formula & space group & method & result \\
\hline
orthorhombic CaLaRhNi & Amm2, No. 38 & r2SCAN meta-GGA & D_calc 6.240 g/cm³; mean distance to the closest neighbouring atom 2.752 Å; lattice constant a 4.127 Å; cell parameter along the b axis 4.072 Å; unit-cell edge length c 10.79 Å; average of the 2 shortest interatomic distances from the Rh site 2.497 Å \\
trigonal Zr2SnPtS8 & P3m1, No. 156 & r²SCAN+D3(BJ) & D_calc 4.805 g/cm³; mean distance to the closest neighbouring atom 2.519 Å; lattice constant a 3.632 Å; unit-cell edge length c 22.77 Å; average of the 3 shortest interatomic distances from the S site 2.519 Å \\
rhombohedral AlCoF6 & R-3, No. 148 & r2SCAN meta-GGA & D_calc 3.685 g/cm³; mean distance to the closest neighbouring atom 1.819 Å; lattice constant a 4.921 Å; unit-cell edge length c 12.89 Å; average of the 6 shortest interatomic distances from the Al site 1.805 Å \\
rhombohedral ordered BeS0.2Se0.8 & R3m, No. 160 & r2SCAN meta-GGA & D_calc 3.924 g/cm³; mean distance to the closest neighbouring atom 2.192 Å; lattice constant a 3.610 Å; unit-cell edge length c 44.20 Å; average of the 4 shortest interatomic distances from the Be site 2.211 Å \\